Computed values

Q: What does PET-MAD-S 1.6 (machine-learned potential) give for orthorhombic ZnSn₅Se₆ (Cmm2)?
A: The average volume per atom is 27 Å³ per atom.

Task: estimate the r2SCAN result for cubic Ga₄PN₃ (P-43m).
Answer: average volume per atom 13 Å³ per atom